| compound | symmetry | case | theory | remark | ΔE_sub [eV] |
|---|---|---|---|---|---|
| Te₅Zr | No. 63 | bismuth dopant on a zirconium site, sublattice concentration 1/6 | BEEF-vdW | doubtful | 3.32 |
| BCoLaRh₂ | No. 10 | iron dopant on a cobalt site, sublattice concentration 1/6 | optB88-vdW | doubtful: it includes the strain energy of another functional's geometry | 0.42 |